Crystal  Functional  Remark  Result
(CH₃)₃CNH₂ ligand loss from Mo((CH₃)₃CNH₂)(NH₂)* to give Mo(NH₂)* and (CH₃)₃CNH₂* on the Mo/N-terminated β-Mo₂N(001) surface  harmonic transition-state theory on RPBE//rev-vdW-DF2  an earlier saddle may be higher  log10 of the forward rate constant in s⁻¹ at 200 °C -0.1; log10 of the forward rate constant in s⁻¹ at 300 °C 2.2; log10 of the forward rate constant in s⁻¹ at 400 °C 3.8; common logarithm of the rate constant of the back reaction in s⁻¹ per site, at 300 °C and unit coverages 6.2
elementary step C₂H₅* + * → CH₃CH* + H* on Rh(111)  harmonic transition-state theory on r2SCAN+rVV10//rev-vdW-DF2  the same calculation in rev-vdW-DF2 missed its lab check on barriers; the slab's lower magnetic state isn't used  log10 of the forward rate constant in s⁻¹ at 200 °C 11.0; log10 of the forward rate constant in s⁻¹ at 300 °C 11.2; log10 of the forward rate constant in s⁻¹ at 400 °C 11.4; common logarithm of the rate constant of the back reaction in s⁻¹ per site, at 300 °C and unit coverages 6.4
the reaction Mo(C2H4)F4* → MoF4* + C2H4* on Mo(110)  harmonic transition-state theory on optB88-vdW//rev-vdW-DF2  the same calculation in rev-vdW-DF2 missed its lab check on barriers; the saddle has no imaginary mode on a rigid slab  log10 of the forward rate constant in s⁻¹ at 200 °C 6.0; log10 of the forward rate constant in s⁻¹ at 300 °C 7.2; log10 of the forward rate constant in s⁻¹ at 400 °C 8.1; common logarithm of the rate constant of the back reaction in s⁻¹ per site, at 300 °C and unit coverages 2.4
elementary step CF₃CO* + * → CF₂CO* + F* on Ru(0001)  harmonic transition-state theory on r2SCAN+rVV10//rev-vdW-DF2  the same calculation in rev-vdW-DF2 missed its lab check on barriers  log10 of the forward rate constant in s⁻¹ at 200 °C 4.7; log10 of the forward rate constant in s⁻¹ at 300 °C 6.1; log10 of the forward rate constant in s⁻¹ at 400 °C 7.2; common logarithm of the rate constant of the back reaction in s⁻¹ per site, at 300 °C and unit coverages 0.6
the reaction AlH(CH2CHCH2)* → AlH* + CH2CHCH2* on Al/Rh-terminated RhAl(110)  harmonic transition-state theory on r2SCAN+rVV10//rev-vdW-DF2  the same calculation in rev-vdW-DF2 missed its lab check on barriers  log10 of the forward rate constant in s⁻¹ at 200 °C 2.1; log10 of the forward rate constant in s⁻¹ at 300 °C 3.8; log10 of the forward rate constant in s⁻¹ at 400 °C 4.9; common logarithm of the rate constant of the back reaction in s⁻¹ per site, at 300 °C and unit coverages 4.6
the reaction Hf(CH3NCH2)* → Hf* + CH3NCH2* on Hf/N-terminated HfN(100)  harmonic transition-state theory on optB88-vdW//rev-vdW-DF2  the same calculation in rev-vdW-DF2 missed its lab check on barriers; the program warned about an electronic state  log10 of the forward rate constant in s⁻¹ at 200 °C -3.4; log10 of the forward rate constant in s⁻¹ at 300 °C -0.5; log10 of the forward rate constant in s⁻¹ at 400 °C 1.5; common logarithm of the rate constant of the back reaction in s⁻¹ per site, at 300 °C and unit coverages 8.3
dissociation step *CoH(PF₃)₄ → *CoH(PF₃)₃ + *PF₃ on the (100) facet of CoSi terminated by both Co and Si  harmonic transition-state theory on rev-vdW-DF2  this method missed its lab check on barriers; only an estimate, as no saddle converged  log10 of the forward rate constant in s⁻¹ at 200 °C 6.3; log10 of the forward rate constant in s⁻¹ at 300 °C 7.2; log10 of the forward rate constant in s⁻¹ at 400 °C 7.8; common logarithm of the rate constant of the back reaction in s⁻¹ per site, at 300 °C and unit coverages -14.6; base-10 logarithm of the reactive sticking coefficient at 300 °C -4.2
reaction CH₃CH₂C(O)CHCCHC* + O* → CH₃CH₂C(O)CHCCC* + OH* on the Ir(211) surface  harmonic transition-state theory on RPBE//rev-vdW-DF2  -  lg(k_f/s⁻¹) at 200 °C, site-normalised, unit coverages -5.6; lg(k_f/s⁻¹) at 300 °C, site-normalised, unit coverages -2.1; lg(k_f/s⁻¹) at 400 °C, site-normalised, unit coverages 0.3; common logarithm of the rate constant of the back reaction in s⁻¹ per site, at 300 °C and unit coverages -0.5
surface reaction RuF₅(ads) + SiH₃(ads) → RuF₄(ads) + SiH₃F(ads) on the Ru/Si-terminated (110) surface of CsCl-type RuSi  harmonic transition-state theory on RPBE//rev-vdW-DF2  the saddle has no imaginary mode on a rigid slab; further bonds break past the saddle  lg(k_f/s⁻¹) at 200 °C, site-normalised, unit coverages -6.1; lg(k_f/s⁻¹) at 300 °C, site-normalised, unit coverages -3.3; lg(k_f/s⁻¹) at 400 °C, site-normalised, unit coverages -1.4; common logarithm of the rate constant of the back reaction in s⁻¹ per site, at 300 °C and unit coverages -8.7
*SiH₃SiHSiH₃ → *SiH₃SiH + *SiH₃ on the Si-terminated (110) facet of Mo₃Si  harmonic transition-state theory on optB88-vdW//rev-vdW-DF2  the same calculation in rev-vdW-DF2 missed its lab check on barriers; an adsorbate has partly split  log10 of the forward rate constant in s⁻¹ at 200 °C 8.8; log10 of the forward rate constant in s⁻¹ at 300 °C 9.5; log10 of the forward rate constant in s⁻¹ at 400 °C 10.0; common logarithm of the rate constant of the back reaction in s⁻¹ per site, at 300 °C and unit coverages 4.6
the reaction CH3NH2* → CH3* + NH2* on N-terminated ε-TaN(10-11)  harmonic transition-state theory on r2SCAN+rVV10//rev-vdW-DF2  the same calculation in rev-vdW-DF2 missed its lab check on barriers  log10 of the forward rate constant in s⁻¹ at 200 °C -4.3; log10 of the forward rate constant in s⁻¹ at 300 °C -1.3; log10 of the forward rate constant in s⁻¹ at 400 °C 0.8; common logarithm of the rate constant of the back reaction in s⁻¹ per site, at 300 °C and unit coverages -16.4; base-10 logarithm of the reactive sticking coefficient at 300 °C -0.7
reaction Ti(N(CH3)2)3(NH2)(Cp)* → Ti(N(CH3)2)3Cp(NH)* + H* on N/Ti-terminated TiN(100)  harmonic transition-state theory on optB88-vdW//rev-vdW-DF2  the same calculation in rev-vdW-DF2 missed its lab check on barriers  log10 of the forward rate constant in s⁻¹ at 200 °C 2.0; log10 of the forward rate constant in s⁻¹ at 300 °C 3.8; log10 of the forward rate constant in s⁻¹ at 400 °C 5.1; common logarithm of the rate constant of the back reaction in s⁻¹ per site, at 300 °C and unit coverages 6.2
the reaction PH2* → PH* + H* on Si-terminated CoSi2(111)  harmonic transition-state theory on r2SCAN+rVV10//rev-vdW-DF2  the same calculation in rev-vdW-DF2 missed its lab check on barriers; the barrier may be too low, as DFT didn't follow the whole path  log10 of the forward rate constant in s⁻¹ at 200 °C 7.8; log10 of the forward rate constant in s⁻¹ at 300 °C 8.8; log10 of the forward rate constant in s⁻¹ at 400 °C 9.4; common logarithm of the rate constant of the back reaction in s⁻¹ per site, at 300 °C and unit coverages 6.5
*SiF₃ → *SiF₂ + *F on C54-TiSi₂(111) (Si-terminated)  harmonic transition-state theory on optB88-vdW//rev-vdW-DF2  the same calculation in rev-vdW-DF2 missed its lab check on barriers  log10 of the forward rate constant in s⁻¹ at 200 °C 7.6; log10 of the forward rate constant in s⁻¹ at 300 °C 8.5; log10 of the forward rate constant in s⁻¹ at 400 °C 9.1; common logarithm of the rate constant of the back reaction in s⁻¹ per site, at 300 °C and unit coverages 12.5
the reaction Al(CH3CH(CH2)CH3)3Cl* + Ti(CH3)Cl2* → Al(CH3CH(CH2)CH3)2Cl* + Ti(CH3CH(CH2)CH3)(CH3)Cl2* on Al-terminated Al3Ti(110)  harmonic transition-state theory on optB88-vdW//rev-vdW-DF2  the same calculation in rev-vdW-DF2 missed its lab check on barriers  lg(k_f/s⁻¹) at 200 °C, site-normalised, unit coverages 0.9; lg(k_f/s⁻¹) at 300 °C, site-normalised, unit coverages 2.8; lg(k_f/s⁻¹) at 400 °C, site-normalised, unit coverages 4.0; common logarithm of the rate constant of the back reaction in s⁻¹ per site, at 300 °C and unit coverages 0.2
TiCpCl3 dechlorination (TiCpCl3* + Al(CH₃)₂* → TiCpCl2* + Al(CH₃)₂Cl*) on the Al termination of γ-TiAl(110)  harmonic transition-state theory on r2SCAN+rVV10//rev-vdW-DF2  the same calculation in rev-vdW-DF2 missed its lab check on barriers; the energy of spin polarization is rev-vdW-DF2's; only an estimate, as no saddle converged; the slab's lower magnetic state isn't used  lg(k_f/s⁻¹) at 200 °C, site-normalised, unit coverages 11.5; lg(k_f/s⁻¹) at 300 °C, site-normalised, unit coverages 11.4; lg(k_f/s⁻¹) at 400 °C, site-normalised, unit coverages 11.3; common logarithm of the rate constant of the back reaction in s⁻¹ per site, at 300 °C and unit coverages 1.3